| Compound | Symmetry | Case | Method | Mean Se–neighbor distance (4 nearest neighbors) [Å] |
|---|---|---|---|---|
| orthorhombic FeSeS | No. 18 | (2+2) SL | DFT (PBEsol) | 2.350 |